hexagonal NaCaLaH6 (space group P-6) by r2SCAN with spin-orbit coupling => spin splitting at the conduction edge in r2SCAN 18 meV, spin splitting at the valence edge in r2SCAN 0.000 meV, Rashba coefficient of the valence edge in r2SCAN 0.02 eV Å, valley splitting of the valence edge in r2SCAN 0.000 meV
tetragonal RbAuH2 (space group I4/mcm) by r2SCAN with spin-orbit coupling => spin splitting at the conduction edge in r2SCAN 0.000 meV, spin splitting at the valence edge in r2SCAN 0.000 meV, Rashba coefficient of the conduction edge in r2SCAN 0.00 eV Å, Rashba coefficient of the valence edge in r2SCAN 0.00 eV Å, valley splitting of the valence edge in r2SCAN 0.000 meV
rhombohedral AuGeAs (space group R3m) by r2SCAN with spin-orbit coupling => spin splitting at the conduction edge in r2SCAN 40 meV, spin splitting at the valence edge in r2SCAN 0.000 meV, Rashba coefficient of the valence edge in r2SCAN 0.02 eV Å, valley splitting of the valence edge in r2SCAN 0.000 meV
monoclinic Rb3AuPb4H2 (space group Cm) by r2SCAN with spin-orbit coupling => spin splitting at the conduction edge in r2SCAN 164 meV, share of the valence edge's spins on one axis in r2SCAN 81 %, spin splitting at the valence edge in r2SCAN 96 meV, Rashba coefficient of the valence edge in r2SCAN 0.82 eV Å, valley splitting of the valence edge in r2SCAN 0.000 meV
NaNbTe2 (space group R3m) by r2SCAN with spin-orbit coupling => spin splitting at the conduction edge in r2SCAN 6 meV, spin splitting at the valence edge in r2SCAN 0.000 meV, linear coefficient of the valence edge's spin splitting in r2SCAN 0.01 eV Å, valley splitting of the valence edge in r2SCAN 0.000 meV
triclinic Li2Hg2GeTe5 (space group P1) by r2SCAN with spin-orbit coupling => spin splitting at the conduction edge in r2SCAN 3 meV, Rashba coefficient of the conduction edge in r2SCAN 0.30 eV Å, share of the conduction edge's spins on one axis in r2SCAN 79 %, overall share of the conduction edge's spins on one axis in r2SCAN 79 %, valley splitting of the valence edge in r2SCAN 0.000 meV
cubic K2PtBr6 by r2SCAN with spin-orbit coupling => spin splitting at the conduction edge in r2SCAN 0.000 meV, spin splitting at the valence edge in r2SCAN 0.000 meV, split-off energy of the valence edge in r2SCAN 0.285 eV, linear coefficient of the conduction edge's spin splitting in r2SCAN 0.00 eV Å, linear coefficient of the valence edge's spin splitting in r2SCAN 0.00 eV Å
orthorhombic Li3YBi2 (space group Pmn21) by r2SCAN with spin-orbit coupling => spin splitting at the conduction edge in r2SCAN 10 meV, share of the valence edge's spins on one axis in r2SCAN 97 %, spin splitting at the valence edge in r2SCAN 5 meV, split-off energy of the valence edge in r2SCAN 1.179 eV, Rashba coefficient of the valence edge in r2SCAN 0.17 eV Å
rhombohedral K4HgSb2 (space group R-3m) by r2SCAN with spin-orbit coupling => spin splitting at the conduction edge in r2SCAN 0.000 meV, spin splitting at the valence edge in r2SCAN 0.000 meV, linear coefficient of the conduction edge's spin splitting in r2SCAN 0.00 eV Å, linear coefficient of the valence edge's spin splitting in r2SCAN 0.00 eV Å, valley splitting of the valence edge in r2SCAN 0.000 meV
monoclinic LiSbS2 (space group Cc) by r2SCAN with spin-orbit coupling => spin splitting at the conduction edge in r2SCAN 41 meV, share of the valence edge's spins on one axis in r2SCAN 81 %, spin splitting at the valence edge in r2SCAN 64 meV, linear coefficient of the valence edge's spin splitting in r2SCAN 0.66 eV Å, valley splitting of the valence edge in r2SCAN 0.000 meV
triclinic Zn5SbTe3Br (space group P1) by r2SCAN with spin-orbit coupling => spin splitting at the conduction edge in r2SCAN 0.000 meV, Rashba coefficient of the conduction edge in r2SCAN 0.04 eV Å, valley splitting of the valence edge in r2SCAN 0.000 meV
rhombohedral Li3SbTe3 (space group R3m) by r2SCAN with spin-orbit coupling => spin splitting at the conduction edge in r2SCAN 9 meV, share of the valence edge's spins on one axis in r2SCAN 50 %, spin splitting at the valence edge in r2SCAN 7 meV, linear coefficient of the valence edge's spin splitting in r2SCAN 0.25 eV Å, valley splitting of the valence edge in r2SCAN 0.000 meV